Crystal  Case  Theory  Remark  ¹⁷O quadrupole coupling C_Q (eQV_zz/h) [MHz]
amorphous InGaZnO4 (cooled at 3 K/ps)  O atom (bonded to 2 In, 1 Ga and 1 Zn; 3.05 Å from the defect) at an O vacancy (charge +2; the missing O was bonded to 1 In and 2 Ga; nearest metals Ga at 2.2 Å, In at 2.5 Å, Ga at 2.7 Å, Ga at 3.2 Å and In at 3.7 Å)  HSE06 on r2SCAN geometries  such values missed their lab check; a learned potential made the glass; includes a lasting rearrangement of the glass; the sign means little, as η is near 1  3.19